Simulation summary

Crystal & Symmetry & Functional & Remark & E$_{mix}$ (ref. Zr$_2$SSe$_3$ and Ge$_2$SSe$_3$, both P$\bar{1}$) [meV per atom] \\
\hline
triclinic ZrGe$_3$S$_2$Se$_6$ & P1 & LDA & doubtful: it includes the strain energy of another functional's geometry & 50.44 \\